Computed values

[GGA-PBEsol] Al2InBNP3 (space group Cm, No. 8): vt (polycrystal) = 3.905 km s⁻¹, θD from the mean sound velocity = 507.4 K
[SevenNet-0 (machine-learned potential)] Pd3Pt5In4 (space group P-1): vt (polycrystal) = 1.463 km s⁻¹, θD from the mean sound velocity = 191.2 K
[GGA-PBEsol] BaSrHf3S8 (space group Cm): vt (polycrystal) = 1.870 km s⁻¹, θD from the mean sound velocity = 212.6 K
[DFT-LDA] InAl3P3Sb (space group P3m1, No. 156): vt (polycrystal) = 3.152 km s⁻¹, θD from the mean sound velocity = 366.6 K
[GGA-PBEsol] Hf3FeRh2 (space group P4/mmm): vt (polycrystal) = 1.768 km s⁻¹, θD from the mean sound velocity = 235.2 K
[GGA-PBEsol] Cd6Se2TeS3 (space group P1, No. 1): vt (polycrystal) = 1.734 km s⁻¹, θD from the mean sound velocity = 193.3 K
[r2SCAN meta-GGA] Sc5GaN6 (space group P2/m, No. 10): vt (polycrystal) = 5.571 km s⁻¹, θD from the mean sound velocity = 821.3 K
[GGA-PBEsol] TiPdTe4 (space group P-3m1): vt (polycrystal) = 1.839 km s⁻¹, θD from the mean sound velocity = 207.8 K
[GGA-PBEsol] NaAg3Sr2S4 (space group Cm, No. 8): vt (polycrystal) = 2.334 km s⁻¹, θD from the mean sound velocity = 277.9 K
[r2SCAN meta-GGA] ScGe2TaO6 (space group Amm2, No. 38): vt (polycrystal) = 2.577 km s⁻¹, θD from the mean sound velocity = 362.3 K
[GGA-PBEsol] BeHgCdSe3 (space group Imm2, No. 44): vt (polycrystal) = 1.785 km s⁻¹, θD from the mean sound velocity = 206.7 K
[PET-OMAD-S (machine-learned potential)] Mg2TiGeO6 (space group R3, No. 146): vt (polycrystal) = 4.436 km s⁻¹, θD from the mean sound velocity = 683.3 K